Compound	Space group	Case	Method	Remark	Result
YSc2AlO6	R3	neutral Cu interstitial, 40-atom cell	HSE	-	calculated largest energy gap near the Fermi level 2.864 eV; calculated energy separation between the highest filled and lowest empty states 1.355 eV; net magnetic moment of the simulation cell (spin only) 1 μ_B; highest spin moment of any atom 0.247 μ_B
Al2CrIr	Fm-3m	-	HSE	-	calculated E_gap 0.00 eV
C5NbSi4	R3m	neutral C vacancy (site 4 of 5), 40-atom supercell, elemental reference states	r²SCAN	-	ΔEf 1.99 eV
CdHg4Te8Zn3	Cmm2	neutral Zn-on-Hg antisite defect (site 1 of 3), 32-atom supercell, elemental reference states	r²SCAN+D3(BJ)	doubtful: it includes the strain energy of another functional's geometry	ΔEf -0.60 eV
B2Co2La	I4/mmm	neutral La vacancy, 25-atom host supercell	r²SCAN	-	average outward displacement of the defect's nearest neighbors -0.016 angstrom; max. displacement of host atoms 0.245 angstrom
Au8Ag2InGa	C2/m	-	r²SCAN	-	electronic DOS in a window of about ±0.4 eV centered on the Fermi energy 0.279 states/eV per atom; alloy formation enthalpy from the Cmmm parent compounds Au4AgGa and Au4AgIn 1.794 meV/atom
Mg3S5SeZn3	Cm	-	r²SCAN	-	enthalpy of formation -1.29 eV per atom
A15 SiV3	-	-	r²SCAN+SOC	-	electronic DOS in a window of about ±0.4 eV centered on the Fermi energy 1.181 states/eV per atom
delafossite CuO2Y	R-3m	P-on-O substitution, site fraction 1/26	r²SCAN	-	substitution energy 6.06 eV
Ag2BBaSe4	I-42m	-	GGA-PBEsol	-	electronic DOS in a window of about ±0.4 eV centered on the Fermi energy 0.328 states/eV per atom
beta-CdO4U	-	(010) surface, 10.6 Å thick film	HSE	-	ionization energy 7.72 eV
Pt3Ti5	Cmmm	Zn-on-Pt substitution (next to 4 Pt and 8 Ti), site fraction 1/12	r²SCAN+rVV10	-	substitution energy 1.31 eV
Br4Cl2NiRb2	I4/mmm	-	r²SCAN	doubtful: the gap is so narrow that the bands may be crossed or inverted	calculated smallest direct gap 0.222 eV
ScInS3	-	La substituting for Sc in a sheet, 1 in 4	HSE	-	calculated largest energy gap near the Fermi level 3.055 eV; calculated energy separation between the highest filled and lowest empty states 3.055 eV
Al3PAs2	Pm	C substituting for P (site 1 of 2), 1 in 8	r²SCAN	-	a-axis lattice constant 6.827 angstrom; b lattice parameter 3.930 angstrom; cell parameter along the c axis 9.651 angstrom; mean distance between the dopant and its 4 nearest neighbours 2.008 angstrom; ΔV_atom/V_atom -2.214 %
USbBi	P4/nmm	-	r²SCAN	doubtful: the cells may be in different spin or electronic states, so their differences needn't come from the stated change	net magnetic moment μ 0.70 μ_B/atom